Calculated properties

We ran HSE06 on r²SCAN geometries on an O atom (bonded to 3 In and 2 Zn; 3.61 Å from the defect) at interstitial H (charge -1; as H on metal; nearest metals In at 1.8 Å, Zn at 2.2 Å, Zn at 2.5 Å, In at 2.7 Å and In at 3.0 Å) in amorphous In-Zn oxide (In:Zn = 2:1) (remark: such values missed their lab check; a learned potential made the glass; usually not the lowest form at this charge; includes a lasting rearrangement of the glass) and found that its quadrupole coupling C_Q of ¹⁷O is 3.72 MHz.
We ran ωB97X-D3(BJ) on gaseous Ti(OH)3F and found that its dipole moment is 3.56 D.
When an O atom (bonded to 3 Ga; 3.96 Å from the defect) at an O vacancy (charge +2; the missing O was bonded to 2 Ga and 2 Zn; nearest metals Ga at 2.1 Å, Zn at 2.2 Å, Ga at 2.4 Å, Ga at 3.5 Å and Zn at 3.5 Å) in a-GaZnO (Ga:Zn = 2:1) is calculated with DFT-r2SCAN (remark: not checked against measurements; a learned potential made the glass; includes a lasting rearrangement of the glass; without the cell's charged background, about 0.2 eV higher per unit of positive charge; with the core hole its sign may differ), the initial-state O 1s binding-energy shift (relative to its element's mean in the defect-free film) is 0.46 eV and the initial-state O 1s binding-energy shift (relative to the same atom without the defect) is -0.20 eV.
When the CH2CCHC* → CHCCHC* + H* step on a θ-CuAl2(101) slab with mixed Al/Cu termination is calculated with RPBE//rev-vdW-DF2 (remark: the surface itself rearranges), the activation barrier from the adsorbed reactant is 1.68 eV.
When t-ZrO2:Na (P42/nmc) with 6.25% Na on the cation sublattice and 4.69% charge-compensating V_O on the O sublattice (0 GPa, Zr30Na2O61 quasirandom supercell, single configuration) is calculated with DFT-PBEsol (remark: the same calculation in r2SCAN+rVV10 missed its lab check), the mean static permittivity (at fixed strain) is 37.5, the lowest principal static permittivity (at fixed strain) is 26.0, the middle principal static permittivity (at fixed strain) is 41.4 and the highest principal static permittivity (at fixed strain) is 45.0.
We ran CCSD(T)//ωB97X-D3(BJ) on gaseous Ta(NtBu)(OH) (name: (tert-butylimido)(hydroxo)tantalum) (remark: not checked against measurements) and found that its vertical ionization energy is 6.80 eV, its adiabatic ionization energy is 6.72 eV, its vertical electron affinity is 0.62 eV, its adiabatic electron affinity is 0.92 eV and its anion vertical detachment energy is 1.44 eV.
We ran (RPA+rSE)@PBEsol//r²SCAN+rVV10 on the reaction Br(surface) + HF(g) → F(surface) + HBr(g) on (2×1) Si(100) with Br on every dimer atom, one each, after 6.8 nm⁻² of the Br is displaced by F (1.18 nm^2 surface supercell) (remark: r2SCAN+rVV10 missed its lab check on metals) and found that its mean reaction energy (from zero up to this coverage) is -0.19 eV.
When SiH2I adsorbed on Co/Si-terminated CoSi(100) precovered with 8.5 Cl per nm² (1.17 nm² cell) is calculated with rev-vdW-DF2 (remark: this method missed its lab check on clean surfaces; the surface itself rearranges; the layer rearranges into a higher form than its reference, and a lower one may exist), the formation energy (against SiH4(g), HI(g) and H2(g)) is -0.52 eV and the change in adsorption energy from the clean surface (positive if weaker) is 2.21 eV.
We ran r²SCAN ΔSCF on an N atom (bonded to 1 N at 1.40 Å and 4 Ti at 1.99 to 2.15 Å; 2.4 Å from the defect's centre; 0.4 Å into the electrode from the electrode's outer plane) at interstitial F (2.3 Å into the electrode from the electrode's outer plane) in a stack of TiN(001)/m-HfO2(010)/TiN(001) stack (remark: atoms' shifts narrowly missed their lab check; one small model of the interface; the stack has a lower, rebuilt form; includes a wider rearrangement of the stack; atoms move off their sites) and found that its core-level N 1s binding-energy shift (relative to the same atom without the defect) is 1.02 eV.
We ran rev-vdW-DF2 on the reaction Pt(CH3)3Cp(g) + 2 CH3CH2OH(g) → Pt(s) + CpH(g) + 2 CH3CHO(g) + 3 CH4(g) (remark: this method missed its lab check, putting depositions too far uphill) and found that its electronic reaction energy is -1.58 eV, its reaction free energy with each gas at 1 bar (200 °C) is -3.78 eV, its reaction free energy with each gas at 1 bar (300 °C) is -4.17 eV and its reaction free energy with each gas at 1 bar (400 °C) is -4.55 eV.
We ran rev-vdW-DF2 on the reaction CoO(EtCp)* → CoO* + (EtCp)* on Co(0001) (remark: this method missed its lab check; the saddle has no imaginary mode on a rigid slab; the barrier may be far too high, as the path may not begin at the reactant's lowest pose) and found that its activation barrier from the adsorbed reactant is 0.89 eV.
We ran harmonic transition-state theory on optB88-vdW//rev-vdW-DF2 on the reaction MoOCl3* → MoCl3* + O* on Mo(110) precovered with 10.7 Si per nm² (1.12 nm² cell) (remark: the same calculation in rev-vdW-DF2 missed its lab check on clean surfaces' barriers; the surface itself rearranges; only an estimate, as no saddle converged; may be too fast, as any rise to the separated fragments isn't counted) and found that its log10 of the forward rate constant in s⁻¹ (200 °C) is 10.3, its log10 of the forward rate constant in s⁻¹ (300 °C) is 10.6, its log10 of the forward rate constant in s⁻¹ (400 °C) is 10.9 and its log10 of the reaction probability per collision from the gas (300 °C) is 0.0.